Simulation summary

Within r2SCAN, GaIr2Li5Si2 (No. 166) is found to have a lowest optic-mode frequency ω_opt,min of 41 cm-1, a highest Γ-point phonon frequency without LO–TO splitting of 524 cm-1 and an RMS phonon frequency of 307 cm-1. Within r2SCAN+rVV10, HfClF3 (No. 2) is found to have a lowest optic-mode frequency ω_opt,min of 74 cm-1, a highest optical phonon frequency for q → 0 including the nonanalytic term of 565 cm-1, a total width of the hyperbolic bands of 329 cm-1 and a wavenumber of the lowest infrared-active vibration of 80 cm-1.